DFT (r2SCAN) run on TaCoB2 (space group Pnma) finished: volume = 9 Å³/atom
r2SCAN+D4 run on Au3AsI (space group R-3m) finished: volume = 29 Å³/atom
DFT (r2SCAN) run on Li11Fe2N7 (space group C2) finished: net magnetic moment = 0.0 μB/atom
the Bethe-Salpeter equation (on r2SCAN's bands, from HSE06's gap) run on Ba2IrH5 (space group Cc), gap: HSE06 finished: photon energy of the first bright exciton (counted from HSE06's gap) = 0.90 eV
r2SCAN+rVV10 run on CdIn2S4 (space group Fd-3m) finished: shear modulus = 24 GPa, Young's modulus = 65.2 GPa
DFT (r2SCAN) run on Ni3CuN (space group Pm-3m) finished: calculated band gap = 0.0 eV; vs lab value: band gap = 0 eV (perovskite, a metal, no gap)
r2SCAN+U run on Li2CoO3 (space group Cmc21) finished: volume = 11 Å³/atom
hybrid DFT (HSE06) run on NaO3 (space group Imm2) finished: calculated least direct gap = 3.45 eV
r2SCAN+rVV10 with independent particles and HSE06's gap run on PbSn3O8 (space group Pmn21), gap: HSE06, wavelength: 450, thickness: 500 finished: spread of the onset of absorption between polarisations = 0.44 eV, absorption coefficient at 450 nm = 5.58 per μm, limiting solar efficiency of a film 500 nm thick = 13.1 %, electronic permittivity by independent particles = 4.29
DFT (r2SCAN) run on BaOs2O6 (space group C2/m) finished: largest atomic moment = 0.82 μB, magnetisation = 0.00 T, lead of parallel spins over the best other order = -173 meV per magnetic atom
DFT-PBEsol run on LiAgNi2F6 (space group Immm) finished: largest atomic moment = 1.53 μB, magnetisation = 0.00 T, lead of parallel spins over the best other order = -121 meV per magnetic atom
r2SCAN+D4 run on (C2H6O)2(Cl2) (space group C2/m) finished: volume = 10 Å³/atom
DFT-PBE run on KCu2VSe4 (space group Ama2) finished: formation energy = -0.7 eV/atom
r2SCAN+U run on LiMgTiOsO6 (space group R3) finished: density = 5.99 g/cm³, energy above competing phases = 51 meV/atom
r2SCAN+U run on Sr2NdFe3O9 (space group P-3c1) finished: formation energy = -2.4 eV/atom
HSEsol run on NaMgBi (space group P4/nmm) finished: formation energy = -0.5 eV/atom
hybrid DFT (HSE06) run on ordered Sr0.5Ca1.5Si (space group I-42d) finished: calculated band gap = 0.9 eV
r2SCAN+U run on infinite-layer SrFeO2 finished: bulk modulus = 116 GPa
DFT-PBE run on V2H (space group P4/nmm) finished: bulk modulus = 186 GPa; vs lab value: VH0.5 (alloy): bulk modulus = 193.5 GPa (298 K, DAC XRD compression)
DFT (r2SCAN) run on half-Heusler GdAuPb finished: density = 11.65 g/cm³, cohesive energy = 4.21 eV/atom, states at Fermi level = 0.02 per eV per atom
DFT (r2SCAN) run on orthorhombic CrB, spin polarization neglected finished: shear modulus = 242 GPa, Young's modulus = 580 GPa
DFT-PBE run on NaZnGe (space group P63/mmc) finished: net magnetic moment = 0.0 μB/atom
DFT (r2SCAN) run on TiVCu2Sn2 (space group P63/mmc) finished: calculated band gap = 0.0 eV
HSEsol run on KAlPoTe (space group I212121) finished: formation energy = -0.8 eV/atom
r2SCAN+U run on MnV2O5 (space group P1) finished: largest atomic moment = 3.96 μB, magnetisation = 0.98 T, lead of parallel spins over the best other order = 15 meV per magnetic atom
r2SCAN+D4 run on SiHIF2 (space group P21) finished: net magnetic moment = 0.0 μB/atom
r2SCAN+rVV10 run on Tl2PbCdSe4 (space group P3m1) finished: volume = 30 Å³/atom
r2SCAN+rVV10 run on Cs6AsBr2Cl (space group P21/c) finished: net magnetic moment = 0.0 μB/atom
r2SCAN+U run on Mn3Cr2O6 (space group C2/m) finished: volume = 11 Å³/atom
r2SCAN+rVV10 run on Ca7Bi2S10 (space group R-3m) finished: calculated band gap = 1.7 eV
DFT (r2SCAN) run on LiTiIrO4 (space group Imma) finished: density = 6.93 g/cm³, energy above competing phases = 101 meV/atom, cohesive energy = 5.67 eV/atom
DFT-PBE run on LaCuZn (space group Pnma) finished: density = 6.96 g/cm³, energy above competing phases = 2 meV/atom, cohesive energy = 3.25 eV/atom, states at Fermi level = 0.64 per eV per atom